First-principles data

formula & space group & theory & result \\
\hline
MgVP2O7 & C2 & r2SCAN+U & V 3d orbital occupancy per atom 3.4; band center ε_3d − E$_{VBM}$ of occupied V states -0.68 eV; P 3p orbital occupancy per atom 0.9; band center ε_3p − E$_{VBM}$ of occupied P states -7.98 eV; O 2p orbital occupancy per atom 4.9; band center ε_2p − E$_{VBM}$ of occupied O states -5.74 eV \\
AuYSrTe$_3$ & Pnma, #62 & r2SCAN+rVV10 & Y 4d orbital occupancy per atom 1.9; Au 5d orbital occupancy per atom 9.8; band center ε_5d − E$_{VBM}$ of occupied Au states -4.24 eV; Te 5s orbital occupancy per atom 1.8; band center ε_5s − E$_{VBM}$ of occupied Te states -11.17 eV; Te 5p orbital occupancy per atom 4.8 \\
BaIn3Ge2 & C2/m & r2SCAN & Ge 4s orbital occupancy per atom 1.5; DOS-weighted average of E − E$_F$ over occupied Ge 4s states -7.99 eV; Ge 4p orbital occupancy per atom 3.1; DOS-weighted average of E − E$_F$ over occupied Ge 4p states -2.49 eV \\
Ti$_3$B$_3$N & Cmcm, #63 & r2SCAN & Ti 3d orbital occupancy per atom 2.7; DOS-weighted average of E − E$_F$ over occupied Ti 3d states -3.02 eV; B 2p orbital occupancy per atom 2.6; DOS-weighted average of E − E$_F$ over occupied B 2p states -4.60 eV; N 2p orbital occupancy per atom 4.2; DOS-weighted average of E − E$_F$ over occupied N 2p states -5.43 eV \\
FeZrSi & Pnma, #62 & r2SCAN & Zr 4d orbital occupancy per atom 3.2; DOS-weighted average of E − E$_F$ over occupied Zr 4d states -2.42 eV; Fe 3d orbital occupancy per atom 6.8; DOS-weighted average of E − E$_F$ over occupied Fe 3d states -2.61 eV; Si 3p orbital occupancy per atom 3.2; DOS-weighted average of E − E$_F$ over occupied Si 3p states -3.38 eV \\
FeCo2Ni & I-4m2 & r2SCAN & Fe 3d orbital occupancy per atom 6.7; DOS-weighted average of E − E$_F$ over occupied Fe 3d states -3.04 eV; Co 3d orbital occupancy per atom 7.8; DOS-weighted average of E − E$_F$ over occupied Co 3d states -2.70 eV; Ni 3d orbital occupancy per atom 8.8; DOS-weighted average of E − E$_F$ over occupied Ni 3d states -2.20 eV \\
AlZn$_2$IrLa & Imm2, #44 & r2SCAN & Zn 3d orbital occupancy per atom 9.9; DOS-weighted average of E − E$_F$ over occupied Zn 3d states -7.41 eV; Al 3p orbital occupancy per atom 2.6; DOS-weighted average of E − E$_F$ over occupied Al 3p states -3.15 eV \\
IrRuGdSi$_2$ & I-4m2, #119 & r2SCAN & Gd 5d orbital occupancy per atom 2.1; DOS-weighted average of E − E$_F$ over occupied Gd 5d states -3.02 eV; Gd 4f orbital occupancy per atom 7.1; DOS-weighted average of E − E$_F$ over occupied Gd 4f states -5.18 eV; Ru 4d orbital occupancy per atom 7.5; DOS-weighted average of E − E$_F$ over occupied Ru 4d states -2.67 eV \\
ScCaTe$_2$ & R-3m, #166 & r2SCAN+rVV10 & Sc 3d orbital occupancy per atom 1.9; DOS-weighted average of E − E$_F$ over occupied Sc 3d states -2.77 eV; Te 5s orbital occupancy per atom 1.8; DOS-weighted average of E − E$_F$ over occupied Te 5s states -12.58 eV; Te 5p orbital occupancy per atom 5.0; DOS-weighted average of E − E$_F$ over occupied Te 5p states -4.21 eV \\
C$_{14}$H$_{28}$Eu$_2$N$_4$O$_{24}$ & P-1, #2 & r2SCAN+rVV10 & N 2p orbital occupancy per atom 3.4; band center ε_2p − E$_{VBM}$ of occupied N states -3.94 eV; H 1s orbital occupancy per atom 0.4; band center ε_1s − E$_{VBM}$ of occupied H states -6.18 eV; Eu 5d orbital occupancy per atom 1.2; band center ε_5d − E$_{VBM}$ of occupied Eu states -3.60 eV \\
Ba6RhN2Cl3 & C2/m & r2SCAN+rVV10 & Ba 5p orbital occupancy per atom 6.0; band center ε_5p − E$_{VBM}$ of occupied Ba states -12.67 eV; Rh 4d orbital occupancy per atom 9.1; band center ε_4d − E$_{VBM}$ of occupied Rh states -0.87 eV; N 2p orbital occupancy per atom 4.7; band center ε_2p − E$_{VBM}$ of occupied N states -0.50 eV \\
CsRb2SbBr6 & P21/c & r2SCAN+rVV10 & Sb 5p orbital occupancy per atom 2.1; Br 4p orbital occupancy per atom 5.6; band center ε_4p − E$_{VBM}$ of occupied Br states -1.64 eV \\